DFT results

Within HSE03, a (112̄0)-oriented surface of ScNbC₂ in P6₃/mmc, No. 194 (8.0 Å thick) is found to have a work function of 3.51 eV. Within PBEsol, the (11-20) surface of Cu3Al4 in R-3m (7.0 Å film) is found to have a work function of 4.38 eV.